rev-vdW-DF2 predicts that the band of the bend of OH bonded to Si (one mode per cell) at the reacting site before the step O-H* + SiMe3(NMe2) → O-SiMe3* + HNMe2 on dried amorphous SiO2, with strained, exposed Si and 1.4 free OH per nm² (1.5 nm² cell) (remark: not checked against measurements; one small patch, and a learned potential made the glass) has an absolute IR intensity A per cell (E-field perpendicular to the surface) of 57 km/mol. rev-vdW-DF2 predicts that the band of the Mo-O stretch of O bonded to Mo (the lower in wavenumber of 2 such; one mode per cell) at the reacting site after the step S-H* + MoO2Cl2 → S-MoO2Cl* + HCl on (2×1)-reconstructed Ge(100) surface with each dimer capped by one SH and one H and all SH on the same side of the row (1.3 nm² cell) (remark: not checked against measurements; the product may have lower forms) has an absolute IR intensity A per cell (E-field perpendicular to the surface) of 14 km/mol. rev-vdW-DF2 predicts that the band of the O-H stretch of OH bonded to Si (one mode per cell) at the reacting site after the step O-H* + MoO2Cl2 → O-MoO2Cl* + HCl on (111) face of silicon with one OH grafted onto each outermost silicon atom (1.2 nm² cell) (remark: not checked against measurements; an idealized termination; the product may have lower forms) has an absolute IR intensity A per cell (E-field perpendicular to the surface) of 10 km/mol. rev-vdW-DF2 predicts that the band of the C-C stretch of CH2 bonded to C and Ru (mixed with the C-C stretch of CH3 bonded to C; the lower in wavenumber of 2 such; one mode per cell) at the reacting site after the step Ru(dmbd)(CO)3 → Ru(dmbd)(CO)2* + CO (dmbd = 2,3-dimethylbutadiene) on NH2/NH-terminated β-Si3N4(0001) (6.0 NH2 nm⁻², 6.0 NH nm⁻²) (1.5 nm² cell) (remark: not checked against measurements; the product may have lower forms) has an absolute IR intensity A per cell (E-field perpendicular to the surface) of 0.1 km/mol. r²SCAN+rVV10 gives the band of the umbrella of CH3 bonded to N (2 modes per cell) at the reacting site before the step NMe2* + H* → HNMe2 (earlier: HNMe2 dissociates at a bond to H) on bare molybdenum (110) substrate (1.1 nm² cell) (remark: not checked against measurements) an absolute IR intensity A per cell (E-field perpendicular to the surface) of 0.9 km/mol. rev-vdW-DF2 gives the band of the bend of OH bonded to Ga and Mo (the higher in wavenumber of 2 such; one mode per cell) at the reacting site after the step O-H* + MoO2Cl2 → O-MoO2Cl* + HCl on amorphous InGaZnO4 with 6.9 OH/nm² (1.2 nm² cell) (remark: not checked against measurements; one small patch, and a learned potential made the glass; the product may have lower forms) an absolute IR intensity A per cell (E-field perpendicular to the surface) of 13 km/mol. DFT (PBEsol) gives the band of the symmetric Mo-O stretch of O bonded to La and Mo (one mode per cell) at the reacting site after the step MoO2Cl2 → MoO2Cl* + Cl* on bare La2O3(0001) in its hexagonal phase (1.2 nm² cell) (remark: not checked against measurements; the product may have lower forms) an absolute IR intensity A per cell (E-field perpendicular to the surface) of 61 km/mol. r²SCAN+rVV10 gives the band of the antisymmetric deformation of CH3 bonded to C (2 modes per cell) at the reacting site after the step O-SiMe3* + ZnEt2 → O-ZnEt* + SiMe3Et (earlier: SiMe3(NMe2) binds at O-H and loses NMe2 as HNMe2) on hydroxylated α-Al2O3(0001) slab bearing 15.3 bridging OH per square nanometer of surface (1.4 nm² cell) (remark: not checked against measurements; the product may have lower forms) an absolute IR intensity A per cell (E-field perpendicular to the surface) of 1.5 km/mol. r²SCAN+rVV10 predicts that the band of the symmetric Ir-O stretch of O bonded to three Ir (one mode per cell) at the reacting site after the step OH* → O* + H* (earlier: OH is adsorbed alone) on bare iridium (111) substrate (1.0 nm² cell) (remark: not checked against measurements; the product may have lower forms) has an absolute IR intensity A per cell (E-field perpendicular to the surface) of 3.6 km/mol. DFT (PBEsol) gives the band of the free S-H stretch of hydrogen-bonded SH2 bonded to Zn (one mode per cell) at the reacting site before the step S-H* + HfCl4 → S-HfCl3* + HCl on H2S/zb-ZnS(110) (one molecule per top-layer Zn, 1/3 dissociated into SH and H) (1.2 nm² cell) (remark: not checked against measurements; rough, from few k-points) an infrared intensity per cell, sum of the two in-plane polarizations of 17 km/mol. rev-vdW-DF2 gives the band of the antisymmetric C-H stretch of CH3 bonded to Al (2 modes per cell) at the reacting site after the step AlMe3 → AlMe2* + Me* on bare Ru(0001) (1.0 nm² cell) (remark: not checked against measurements; the product may have lower forms) an absolute IR intensity A per cell (E-field perpendicular to the surface) of 0.8 km/mol. r²SCAN+rVV10 predicts that the band of the Si-O stretch of OH bonded to Mo and Si (2 modes per cell) at the reacting site after the step O-H* + MoO2Cl2 → O-MoO2Cl* + HCl on OH-functionalized 4H-SiC(0001) with one group per top-layer Si atom (1.0 nm² cell) (remark: not checked against measurements; an idealized termination; the product may have lower forms) has an absolute IR intensity A per cell (E-field perpendicular to the surface) of 20 km/mol. rev-vdW-DF2 gives the band of the Hf-O stretch of OH bonded to two Hf (the lower in wavenumber of 2 such; one mode per cell) at the reacting site before the step O-HfCl3* + H2O → O-HfCl2(OH)* + HCl (earlier: HfCl4 binds at O-H and loses Cl as HCl) on hydroxylated monoclinic HfO2(-111) slab carrying 2.3 bridging and 2.3 terminal OH groups per square nanometer (1.3 nm² cell) (remark: not checked against measurements; less sure, as it couples to atoms that were held) an absolute IR intensity A per cell (E-field perpendicular to the surface) of 5.3 km/mol. DFT (PBEsol) gives the band of the umbrella of SiH3 bonded to Si (one mode per cell) at the reacting site after the step SiH4(g) → SiH3* + H* (at the two atoms of one dimer (bare Si and bare Si)) on clean 2×1-reconstructed Si0.5Ge0.5(001) surface (2.5 nm² cell) (remark: not checked against measurements; the product may have lower forms) an absolute IR intensity A per cell (E-field perpendicular to the surface) of 110 km/mol. rev-vdW-DF2 gives the band of the antisymmetric Ge-H stretch of GeH3 bonded to Si (one mode per cell) at the reacting site after the step GeH4(g) → GeH3* + H* (at the two atoms of one dimer (bare Si and bare Si)) on clean 2×1-reconstructed Si0.75Ge0.25(001) surface (2.4 nm² cell) (remark: not checked against measurements; the product may have lower forms) an absolute IR intensity A per cell (E-field perpendicular to the surface) of 0.3 km/mol.